Simulation summary

V_N + F near the Al2SiO5/GaN(0001) interface, depth 1.5 Å in the GaN, Ga-polar (0001) face against Al2SiO5, interface 1 / HSE (remark: one site in one model; the defect moves or rebonds away from this site; includes a wider rearrangement of the stack; not checked against measurements) / Eb,F (positive if bound) w.r.t. interstitial F 5.1 Å into GaN at EF = EV(GaN) 2.62 eV / ΔEb (positive if bound) with respect to F_i 5.1 Å deep in the GaN, EF at midgap(GaN) 2.62 eV
cubic scandium(III) oxide (Ia-3), complex of the Sc vacancy and N at the O position, most favourable atomic arrangement for each defect charge / HSE (remark: not checked against measurements) / minimum dE_f/dε over defect orientations for biaxial tensile strain in the (001) plane, q = +4, EF at the VBM -187 meV/% / largest (most positive) strain derivative of the formation energy among defect orientations, (001) biaxial tension, charge state +4, Fermi level at the valence band maximum -121 meV/% / strain derivative of the defect formation energy for uniaxial stress along [110] (tensile strain positive), charge state +4, EF at the VBM, minimum over defect orientations -135 meV/% / maximum strain derivative of the defect formation energy over orientations, uniaxial tension along [110], charge state +4, Fermi level at the VBM -7 meV/%
alpha-germanium, complex of a substitutional In impurity and a substitutional Al impurity, net spin moment: 0 μB for charge 0, 1 μB for charge -1 / HISS (remark: the pair isn't bound at some charges; such values missed their lab check) / emission linewidth at 0 K for electron capture by the 0 charge state 0.17 eV
beta-gallia (C2/m), complex of the Ga vacancy and S at the O position, Ga site: 4-fold O coordination, mean distance 1.84 Å, O site: 3-fold Ga coordination, mean distance 1.87 Å, net moment 0 μB (q = +3) and 1 μB (q = +2) / HSE (remark: it has rearranged away from the named sites; the same atoms are lower as another defect; one charge is never the lowest (negative U); such energies were too low in their lab check) / vertical defect-to-conduction-band transition energy, initial charge +2 2.47 eV